Calculated properties

Formula & System & Theory & Remark & Result \\
\hline
F on O's site in amorphous In-Ga-Zn oxide (In:Ga:Zn = 5:1:6) & at an O site originally bonded to Ga at 1.87 Å, Zn at 2.02 Å, Zn at 2.10 Å, Zn at 2.14 Å, Fermi level at the conduction band minimum, against ½F2 and ½O2 & HSE06 (relaxed in HSE06) & a learned potential made the glass; not checked against measurements; one site in one model; may include the glass's own relaxation & formation energy (charge +1) -1.37 eV; formation energy (charge -1) 0.04 eV \\
α-cristobalite SiO$_2$(101) with 4.9 Q³ silanols/nm² & surface O atom (bonded to Si, and to Si of the adsorbate; 0.4 Å below the adsorbate-free surface's top heavy atom) beside the adsorbed product of the step O-H* + SiMe3Cl → O-SiMe2Cl* + CH4, adsorption density 0.61 nm⁻² & PBEsol ΔSCF on r²SCAN+rVV10 geometries & its lab check passed, but had no case like this; the product may have lower forms & core-level O 1s binding energy (from the vacuum level of the adsorbate-free surface, calibrated to one measured line) 537.94 eV; core-level O 1s binding-energy shift (relative to the substrate's own line) 0.00 eV \\
dissociative electron attachment to gas-phase Mo(O)H yielding H⁻ and MoO & - & r²SCAN-D4//ωB97X-D3(BJ) & not checked against measurements & thermochemical threshold energy at 0 K 2.21 eV \\
the reaction CH2OH* → CHOH* + H* on Ru(10-11) & - & harmonic transition-state theory on rev-vdW-DF2 & this method missed its lab check on barriers & log10 of the forward rate constant in s⁻¹ (200 °C) 10.6; log10 of the forward rate constant in s⁻¹ (300 °C) 11.0; log10 of the forward rate constant in s⁻¹ (400 °C) 11.4; log10 of the backward rate constant in s⁻¹ (300 °C, per site at unit coverages) 7.2 \\